Relaxed structures from a DFT study of interstitial Ag at the perfect screw dislocation in Ge (Fd-3m)

They can include metastable forms and reference structures, such as a clean host or a free molecule. Learned potentials proposed many of the starting structures, and made any amorphous part.

The defect in the dipole's cell (AgGe576, charge +1), relaxed in r2SCAN:
577
Lattice="21.2816 -19.7002 2.0054 20.7081 19.7002 -2.014 0 0 16.0607" pbc="T T T"
Ge 30.173 10.255 -1.006
Ge 27.838 9.487 -0.776
Ge 13.869 6.902 -0.659
Ge 13.875 9.36 -0.722
Ge 25.52 6.213 -0.568
Ge 16.191 10.206 -0.582
Ge 23.175 10.291 -0.568
Ge 25.488 13.592 -0.607
Ge 18.554 6.141 -0.49
Ge 20.867 6.988 -0.481
Ge 20.858 9.447 -0.523
Ge 16.192 12.667 -0.547
Ge 23.167 12.752 -0.514
Ge 18.505 13.509 -0.471
Ge 18.584 3.684 -0.347
Ge 18.482 15.967 -0.335
Ge 20.786 16.824 -0.313
Ge 20.721 19.279 -0.057
Ge 14.187 -0.475 0.047
Ge 16.443 0.381 -0.037
Ge 40.817 0.406 0.002
Ge 5.839 0.471 0.084
Ge 30.071 0.56 0.25
Ge 14.11 -2.939 0.371
Ge 5.716 2.919 0.373
Ge 36.077 3.624 0.397
Ge 28.077 -2.821 0.479
Ge 33.762 2.76 0.518
Ge 8.049 3.667 0.629
Ge 11.825 -6.296 0.746
Ge 11.832 -3.877 0.666
Ge 8.049 6.145 0.733
Ge 30.473 -6.982 0.882
Ge 31.356 6.979 0.875
Ge 10.365 9.413 1.015
Ge 31.36 9.438 0.95
Ge 9.472 -6.985 1.083
Ge 10.363 6.946 1.093
Ge 32.785 -6.173 1.234
Ge 29.001 6.296 1.212
Ge 12.7 10.19 1.239
Ge 32.793 -3.694 1.337
Ge 29.006 3.878 1.288
Ge 26.677 10.293 1.285
Ge 26.674 12.761 1.347
Ge 7.064 -2.775 1.438
Ge 12.753 2.797 1.403
Ge 15.052 6.107 1.398
Ge 17.364 9.403 1.442
Ge 24.349 9.479 1.422
Ge 15.019 13.483 1.449
Ge 15.07 3.645 1.549
Ge 22.04 6.175 1.535
Ge 17.371 6.944 1.491
Ge 24.354 7.02 1.455
Ge 19.68 10.246 1.484
Ge 19.671 12.704 1.53
Ge 21.983 13.549 1.518
Ge 4.75 -3.64 1.563
Ge 35.122 -2.937 1.589
Ge 26.708 3.001 1.586
Ge 10.753 -0.569 1.672
Ge 19.757 2.862 1.697
Ge 22.062 3.715 1.67
Ge 21.951 16.006 1.663
Ge 34.994 -0.488 1.874
Ge 24.335 -0.37 1.943
Ge 26.63 0.541 1.87
Ge 17.534 -0.452 2.033
Ge 2.294 0.439 1.987
Ge 12.969 0.369 1.962
Ge 19.833 0.408 1.976
Ge 37.311 0.376 1.983
Ge 6.974 -0.341 2.115
Ge 20.042 -16.84 2.273
Ge 22.348 -15.986 2.296
Ge 22.098 -3.746 2.305
Ge 17.584 -2.909 2.276
Ge 24.377 -2.888 2.277
Ge 22.321 -13.528 2.432
Ge 19.936 -7.017 2.439
Ge 15.279 -3.756 2.381
Ge 37.259 2.824 2.353
Ge 4.546 3.738 2.387
Ge 17.656 -12.77 2.475
Ge 24.637 -12.69 2.51
Ge 17.641 -10.31 2.527
Ge 24.633 -10.229 2.544
Ge 19.959 -9.474 2.483
Ge 15.298 -6.213 2.522
Ge 22.256 -6.194 2.45
Ge 15.335 -13.608 2.567
Ge 26.966 -6.935 2.619
Ge 10.623 -2.893 2.612
Ag 26.76 -2.029 2.631
Ge 12.987 -9.495 2.734
Ge 26.954 -9.393 2.684
Ge 12.986 -7.045 2.74
Ge 32.56 3.649 2.657
Ge 29.304 -6.146 2.829
Ge 29.351 -3.673 2.75
Ge 9.201 3.005 2.763
Ge 32.549 6.117 2.801
Ge 30.157 0.616 2.891
Ge 9.103 0.595 3.047
Ge 30.175 10.268 3.017
Ge 33.989 -7.056 3.24
Ge 8.299 -6.129 3.162
Ge 30.209 3.022 3.212
Ge 11.552 6.11 3.172
Ge 8.314 -3.655 3.282
Ge 11.553 3.64 3.315
Ge 27.845 7.025 3.287
Ge 13.868 9.397 3.301
Ge 27.844 9.485 3.273
Ge 31.658 -2.888 3.371
Ge 13.874 6.931 3.364
Ge 16.192 10.214 3.434
Ge 23.171 10.282 3.446
Ge 25.484 13.579 3.395
Ge 18.545 6.133 3.523
Ge 25.519 6.218 3.463
Ge 20.861 6.981 3.531
Ge 20.854 9.44 3.489
Ge 16.185 12.673 3.469
Ge 23.165 12.742 3.497
Ge 18.499 13.518 3.546
Ge 36.292 -3.759 3.594
Ge 3.546 -2.837 3.631
Ge 16.261 2.819 3.615
Ge 25.53 3.762 3.602
Ge 38.597 -2.911 3.695
Ge 23.23 2.899 3.701
Ge 18.572 3.674 3.665
Ge 18.475 15.977 3.685
Ge 20.779 16.828 3.708
Ge 38.54 -0.453 3.935
Ge 3.38 -0.393 3.984
Ge 20.997 -0.415 4.015
Ge 28.093 -0.269 3.975
Ge 16.304 0.373 3.986
Ge 23.282 0.442 3.974
Ge 33.987 0.376 4.012
Ge 40.841 0.403 3.988
Ge 20.697 19.281 3.988
Ge 13.986 -0.491 4.097
Ge 5.638 0.458 4.066
Ge 23.523 -16.809 4.275
Ge 18.865 -16.029 4.317
Ge 18.737 -3.735 4.308
Ge 21.034 -2.867 4.305
Ge 31.776 -0.567 4.303
Ge 18.783 -6.193 4.442
Ge 14.107 -2.939 4.386
Ge 5.713 2.92 4.39
Ge 36.073 3.647 4.427
Ge 18.833 -13.569 4.461
Ge 25.809 -13.505 4.52
Ge 21.15 -12.726 4.451
Ge 21.137 -10.266 4.495
Ge 23.458 -9.429 4.538
Ge 16.47 -7.032 4.518
Ge 23.447 -6.968 4.491
Ge 25.769 -3.703 4.503
Ge 14.17 -12.785 4.624
Ge 16.478 -9.491 4.552
Ge 25.782 -6.16 4.588
Ge 11.775 -3.689 4.642
Ge 33.755 2.803 4.57
Ge 28.131 -12.693 4.696
Ge 14.163 -10.33 4.692
Ge 28.133 -10.236 4.712
Ge 11.78 -6.167 4.748
Ge 28.187 -2.836 4.719
Ge 7.993 3.856 4.685
Ge 8.004 6.275 4.765
Ge 30.481 -6.999 4.906
Ge 31.359 6.953 4.88
Ge 30.464 -9.459 4.972
Ge 10.37 9.42 5.034
Ge 31.355 9.419 4.96
Ge 9.465 -6.966 5.11
Ge 10.359 6.96 5.102
Ge 32.832 -6.301 5.236
Ge 29.043 6.155 5.242
Ge 32.851 -3.881 5.32
Ge 29.049 3.675 5.348
Ge 12.697 10.207 5.286
Ge 26.658 10.319 5.299
Ge 7.074 -2.817 5.419
Ge 15.051 6.09 5.411
Ge 24.342 9.481 5.44
Ge 26.657 12.774 5.367
Ge 12.764 2.758 5.45
Ge 22.031 6.177 5.548
Ge 17.369 6.938 5.507
Ge 24.343 7.023 5.475
Ge 17.364 9.4 5.456
Ge 19.682 10.245 5.497
Ge 19.675 12.705 5.54
Ge 15.021 13.485 5.474
Ge 21.99 13.553 5.53
Ge 4.756 -3.661 5.563
Ge 35.126 -2.937 5.605
Ge 26.711 2.939 5.609
Ge 15.079 3.623 5.568
Ge 9.072 0.548 5.687
Ge 19.749 2.862 5.709
Ge 22.054 3.718 5.683
Ge 21.962 16.012 5.674
Ge 35.197 -0.475 5.928
Ge 26.812 0.493 5.932
Ge 17.53 -0.456 5.998
Ge 6.856 -0.389 5.979
Ge 24.504 -0.39 5.987
Ge 19.812 0.407 5.966
Ge 37.453 0.378 6.008
Ge 12.851 0.324 6.126
Ge 2.289 0.436 6.055
Ge 20.049 -16.845 6.283
Ge 22.354 -15.996 6.306
Ge 22.239 -3.695 6.326
Ge 17.57 -2.91 6.289
Ge 22.327 -13.537 6.446
Ge 15.27 -3.762 6.402
Ge 24.547 -2.828 6.391
Ge 37.282 2.821 6.359
Ge 4.542 3.736 6.4
Ge 17.66 -12.756 6.494
Ge 24.643 -12.698 6.526
Ge 17.65 -10.296 6.545
Ge 19.968 -9.457 6.503
Ge 19.955 -6.998 6.459
Ge 15.296 -6.22 6.53
Ge 22.272 -6.155 6.471
Ge 15.342 -13.593 6.595
Ge 24.633 -10.24 6.561
Ge 26.957 -6.975 6.647
Ge 9.202 2.87 6.63
Ge 12.978 -9.497 6.719
Ge 26.962 -9.437 6.701
Ge 12.975 -7.037 6.704
Ge 32.513 3.64 6.707
Ge 29.347 -3.726 6.823
Ge 10.624 -3.022 6.776
Ge 32.525 6.115 6.828
Ge 29.29 -6.186 6.855
Ge 31.729 -0.613 6.949
Ge 30.172 10.253 7.026
Ge 10.723 -0.614 7.06
Ge 8.277 -6.125 7.188
Ge 11.532 6.104 7.179
Ge 27.835 7.033 7.249
Ge 33.984 -7.036 7.309
Ge 8.274 -3.657 7.331
Ge 31.679 -3.023 7.264
Ge 11.513 3.631 7.297
Ge 13.876 9.359 7.309
Ge 27.838 9.484 7.255
Ge 30.203 2.878 7.377
Ge 13.868 6.902 7.372
Ge 16.191 10.206 7.448
Ge 25.487 13.592 7.423
Ge 18.553 6.141 7.54
Ge 25.52 6.207 7.468
Ge 20.866 6.987 7.549
Ge 20.857 9.447 7.506
Ge 23.173 10.293 7.463
Ge 16.191 12.667 7.484
Ge 23.166 12.753 7.516
Ge 36.288 -3.759 7.609
Ge 3.567 -2.84 7.636
Ge 16.279 2.827 7.641
Ge 25.53 3.751 7.611
Ge 18.505 13.51 7.559
Ge 38.59 -2.908 7.722
Ge 23.225 2.898 7.706
Ge 18.583 3.684 7.685
Ge 18.482 15.968 7.696
Ge 20.786 16.824 7.718
Ge 33.858 0.325 7.877
Ge 23.275 0.439 7.944
Ge 38.538 -0.456 8.005
Ge 3.521 -0.393 8.006
Ge 20.975 -0.421 8.003
Ge 27.859 -0.385 8.04
Ge 16.443 0.381 7.994
Ge 40.818 0.406 8.033
Ge 20.721 19.279 7.974
Ge 14.187 -0.476 8.077
Ge 5.839 0.47 8.114
Ge 23.516 -16.807 8.302
Ge 18.877 -16.021 8.327
Ge 18.747 -3.728 8.312
Ge 21.053 -2.874 8.289
Ge 30.077 0.552 8.319
Ge 25.749 -3.671 8.447
Ge 14.106 -2.939 8.403
Ge 5.716 2.917 8.403
Ge 36.078 3.625 8.428
Ge 18.842 -13.564 8.472
Ge 25.811 -13.506 8.546
Ge 21.155 -12.722 8.461
Ge 21.143 -10.264 8.507
Ge 16.462 -7.031 8.534
Ge 23.45 -6.966 8.502
Ge 18.777 -6.188 8.454
Ge 14.15 -12.775 8.643
Ge 16.472 -9.491 8.568
Ge 23.46 -9.425 8.551
Ge 25.771 -6.133 8.599
Ge 28.063 -2.812 8.632
Ge 33.764 2.759 8.552
Ge 14.145 -10.307 8.705
Ge 11.83 -3.877 8.697
Ge 8.049 3.663 8.66
Ge 28.125 -12.676 8.766
Ge 28.131 -10.224 8.764
Ge 11.824 -6.297 8.777
Ge 8.05 6.141 8.765
Ge 30.479 -6.999 8.931
Ge 31.351 6.972 8.906
Ge 30.471 -9.461 8.997
Ge 31.358 9.433 8.981
Ge 9.471 -6.987 9.114
Ge 10.365 6.94 9.127
Ge 10.369 9.404 9.051
Ge 28.998 6.282 9.242
Ge 32.789 -6.178 9.271
Ge 28.988 3.862 9.32
Ge 12.702 10.186 9.272
Ge 26.676 10.293 9.314
Ge 32.807 -3.698 9.39
Ge 12.752 2.797 9.433
Ge 15.051 6.107 9.428
Ge 26.674 12.761 9.377
Ge 7.063 -2.775 9.468
Ge 17.37 6.944 9.521
Ge 24.353 7.023 9.484
Ge 17.364 9.403 9.472
Ge 24.348 9.481 9.452
Ge 19.679 10.247 9.513
Ge 15.02 13.482 9.482
Ge 21.983 13.55 9.549
Ge 4.749 -3.64 9.592
Ge 35.13 -2.937 9.63
Ge 26.707 2.928 9.614
Ge 15.069 3.646 9.578
Ge 22.04 6.174 9.563
Ge 19.67 12.705 9.56
Ge 10.752 -0.569 9.701
Ge 19.756 2.861 9.727
Ge 22.061 3.714 9.698
Ge 21.952 16.006 9.694
Ge 34.993 -0.488 9.907
Ge 26.628 0.464 9.94
Ge 24.373 -0.397 10.01
Ge 2.294 0.439 10.017
Ge 12.968 0.369 9.991
Ge 19.834 0.407 10.005
Ge 37.31 0.377 10.015
Ge 17.535 -0.453 10.062
Ge 6.974 -0.341 10.145
Ge 20.043 -16.84 10.303
Ge 22.348 -15.985 10.326
Ge 22.229 -3.701 10.33
Ge 17.585 -2.91 10.304
Ge 15.28 -3.757 10.41
Ge 24.533 -2.843 10.372
Ge 37.26 2.825 10.384
Ge 4.546 3.738 10.417
Ge 22.322 -13.527 10.463
Ge 17.658 -12.766 10.505
Ge 24.637 -12.689 10.541
Ge 19.965 -9.463 10.514
Ge 19.951 -7.004 10.468
Ge 22.265 -6.158 10.479
Ge 15.337 -13.607 10.597
Ge 17.647 -10.305 10.557
Ge 24.634 -10.229 10.575
Ge 15.298 -6.213 10.552
Ge 10.62 -2.893 10.642
Ge 26.952 -9.388 10.719
Ge 26.958 -6.929 10.655
Ge 29.32 -3.66 10.746
Ge 32.551 3.643 10.687
Ge 12.984 -9.497 10.765
Ge 12.986 -7.047 10.771
Ge 9.202 3.003 10.794
Ge 32.546 6.112 10.831
Ge 29.296 -6.135 10.857
Ge 30.105 0.597 10.958
Ge 30.175 10.268 11.046
Ge 9.103 0.594 11.078
Ge 8.298 -6.129 11.192
Ge 30.2 3.008 11.239
Ge 11.553 6.107 11.205
Ge 33.99 -7.06 11.274
Ge 8.312 -3.655 11.312
Ge 11.554 3.637 11.347
Ge 27.844 7.025 11.313
Ge 13.869 9.395 11.333
Ge 27.844 9.485 11.301
Ge 31.631 -2.894 11.401
Ge 13.875 6.929 11.396
Ge 25.484 13.58 11.425
Ge 25.52 6.214 11.486
Ge 20.854 9.441 11.517
Ge 16.193 10.213 11.465
Ge 23.171 10.284 11.475
Ge 16.187 12.672 11.5
Ge 23.165 12.743 11.527
Ge 36.296 -3.76 11.631
Ge 16.26 2.819 11.644
Ge 25.534 3.758 11.609
Ge 18.545 6.134 11.552
Ge 20.859 6.983 11.557
Ge 18.5 13.517 11.577
Ge 38.6 -2.911 11.729
Ge 3.546 -2.836 11.661
Ge 23.231 2.903 11.727
Ge 18.571 3.674 11.693
Ge 18.478 15.977 11.717
Ge 20.782 16.828 11.739
Ge 27.973 -0.336 11.882
Ge 38.54 -0.453 11.966
Ge 3.38 -0.393 12.015
Ge 20.996 -0.419 12.043
Ge 16.301 0.373 12.012
Ge 23.276 0.448 11.997
Ge 33.976 0.374 12.041
Ge 40.841 0.403 12.019
Ge 20.697 19.282 12.018
Ge 13.984 -0.491 12.125
Ge 5.638 0.458 12.096
Ge 23.523 -16.809 12.305
Ge 18.866 -16.027 12.347
Ge 18.751 -3.733 12.327
Ge 21.054 -2.874 12.298
Ge 31.761 -0.568 12.327
Ge 25.739 -3.647 12.438
Ge 14.104 -2.939 12.413
Ge 5.714 2.92 12.42
Ge 18.834 -13.567 12.491
Ge 21.151 -12.723 12.481
Ge 21.14 -10.262 12.523
Ge 16.471 -7.032 12.547
Ge 23.45 -6.959 12.511
Ge 18.785 -6.191 12.468
Ge 36.072 3.646 12.457
Ge 25.809 -13.506 12.55
Ge 16.478 -9.491 12.581
Ge 23.459 -9.422 12.566
Ge 25.77 -6.114 12.611
Ge 28.051 -2.772 12.57
Ge 33.754 2.802 12.598
Ge 14.167 -12.787 12.654
Ge 28.131 -12.694 12.726
Ge 14.163 -10.332 12.721
Ge 28.133 -10.238 12.741
Ge 11.773 -3.689 12.671
Ge 7.993 3.855 12.715
Ge 11.779 -6.167 12.777
Ge 8.004 6.275 12.794
Ge 30.474 -6.997 12.929
Ge 31.359 6.955 12.909
Ge 30.462 -9.458 13
Ge 31.356 9.421 12.989
Ge 9.465 -6.966 13.14
Ge 10.359 6.961 13.132
Ge 10.37 9.422 13.061
Ge 32.827 -6.302 13.265
Ge 32.841 -3.882 13.344
Ge 29.043 6.16 13.269
Ge 12.697 10.207 13.316
Ge 26.659 10.319 13.328
Ge 7.074 -2.817 13.449
Ge 29.045 3.683 13.368
Ge 15.052 6.09 13.442
Ge 26.657 12.774 13.396
Ge 12.764 2.757 13.482
Ge 17.37 6.937 13.538
Ge 24.344 7.023 13.498
Ge 17.365 9.399 13.487
Ge 24.343 9.481 13.468
Ge 19.683 10.244 13.527
Ge 15.021 13.484 13.504
Ge 4.756 -3.661 13.593
Ge 35.119 -2.939 13.635
Ge 26.709 2.944 13.617
Ge 15.079 3.623 13.599
Ge 22.03 6.183 13.574
Ge 19.676 12.704 13.571
Ge 21.991 13.552 13.561
Ge 9.072 0.548 13.718
Ge 19.747 2.864 13.736
Ge 22.05 3.728 13.703
Ge 21.964 16.012 13.705
Ge 26.823 0.5 13.887
Ge 17.523 -0.456 14.024
Ge 35.192 -0.475 13.955
Ge 6.856 -0.389 14.009
Ge 24.506 -0.372 14.004
Ge 19.803 0.408 13.986
Ge 37.45 0.377 14.037
Ge 2.29 0.436 14.086
Ge 12.852 0.323 14.157
Ge 20.049 -16.844 14.313
Ge 22.355 -15.996 14.336
Ge 22.229 -3.693 14.338
Ge 17.57 -2.91 14.303
Ge 15.27 -3.763 14.427
Ge 24.53 -2.818 14.359
Ge 37.281 2.82 14.389
Ge 4.542 3.738 14.43
Ge 22.328 -13.537 14.475
Ge 17.659 -12.756 14.524
Ge 19.967 -9.456 14.531
Ge 19.954 -6.997 14.486
Ge 22.271 -6.152 14.492
Ge 15.341 -13.594 14.625
Ge 24.643 -12.696 14.555
Ge 17.649 -10.296 14.574
Ge 24.633 -10.238 14.588
Ge 15.296 -6.22 14.558
Ge 12.978 -9.496 14.748
Ge 26.96 -9.428 14.723
Ge 12.975 -7.037 14.734
Ge 26.95 -6.963 14.656
Ge 29.309 -3.691 14.667
Ge 9.203 2.871 14.66
Ge 32.516 3.644 14.733
Ge 10.624 -3.022 14.806
Ge 29.277 -6.158 14.863
Ge 32.526 6.119 14.856
Ge 31.731 -0.611 14.962
Ge 10.724 -0.614 15.092
Ge 8.277 -6.125 15.218
Ge 11.531 6.105 15.209
Ge 33.983 -7.036 15.336
Ge 31.641 -3.018 15.268
Ge 11.513 3.632 15.328
Ge 27.836 7.037 15.277
Ge 8.274 -3.656 15.361
Ge 30.204 2.891 15.395
Ge 36.288 -3.759 15.636
Ge 25.526 3.757 15.619
Ge 3.569 -2.84 15.667
Ge 16.279 2.827 15.672
Ge 23.217 2.915 15.727
Ge 38.59 -2.909 15.752
Ge 33.856 0.325 15.906
Ge 23.255 0.462 15.936
Ge 38.537 -0.456 16.033
Ge 3.521 -0.392 16.037
Ge 20.962 -0.412 16.026
Ge 27.847 -0.355 16.01
Ge 23.517 -16.807 16.332
Ge 18.728 -3.73 16.335
Ge 21.027 -2.87 16.29
Ge 18.876 -16.022 16.357
Ge 25.699 -3.689 16.413
Ge 18.841 -13.566 16.502
Ge 21.155 -12.724 16.491
Ge 21.14 -10.267 16.536
Ge 23.446 -6.97 16.523
Ge 18.774 -6.19 16.481
Ge 25.811 -13.505 16.575
Ge 16.472 -9.491 16.598
Ge 23.458 -9.429 16.58
Ge 16.459 -7.032 16.563
Ge 25.771 -6.148 16.624
Ge 14.151 -12.773 16.673
Ge 14.145 -10.306 16.735
Ge 28.125 -12.672 16.793
Ge 28.131 -10.22 16.785
Ge 30.467 -9.449 17.016
